[r2SCAN] non-crystalline Ga-Zn oxide of metal composition Ga:Zn = 1:5, O atom (neighbours Ga at 1.84 Å (which has 3 O), Ga at 1.88 Å (4 O), Zn at 2.05 Å (4 O); 2.51 Å from the defect) at an O vacancy (charge +1; the missing O was bonded to 1 Ga and 3 Zn; nearest metals Ga at 1.7 Å, Zn at 2.0 Å, Zn at 2.6 Å, Zn at 2.8 Å and Ga at 3.2 Å) (remark: a learned potential made the glass; this form is never the stable one in HSE06): Ns↑ − Ns↓ in the atom's PAW sphere = 0.004 electrons, p spin population ρp inside the atom's PAW sphere = 0.086 electrons
[PBE0-D3(BJ)//ωB97X-D3(BJ)] the gas-phase ion-pair formation e⁻ + Ti(NMe2)3(OSiH3) → Ti(NMe2)3⁺ + SiH3O⁻ + e⁻ (remark: not checked against measurements): thermochemical reaction threshold ΔE(0 K) = 7.76 eV
[LAK on r2SCAN geometries] amorphous oxide with a metal composition of In:Ga:Zn = 3:2:1, O atom (bonded to 3 In at 2.04 to 2.10 Å), defect-free, quenched sample 3 (remark: such values missed their lab check; a learned potential made the glass): ¹⁷O QCC (C_Q) = 5.04 MHz
[r2SCAN ΔSCF on HSE06 geometries] HfO2/SiO2 bilayer on (001) silicon, Hf atom (bonded to 4 O at 1.99 to 2.30 Å and 1 Hf at 3.37 Å; 1.8 Å from the defect's centre; 4.6 Å into the amorphous HfO2 from the SiO2/HfO2 interface nearest the channel's upper face) at an O vacancy (charge 0; 4.5 Å into the amorphous HfO2 from the SiO2/HfO2 interface nearest the channel's upper face) in a stack (remark: atoms' shifts narrowly missed their lab check; one small model of the interface; a final state kept from drawing electrons into an empty level; the frozen core made Hf's shifts 21% too large in test molecules): Hf 4f binding energy shift relative to the average inside the defect-free amorphous HfO2 = -0.79 eV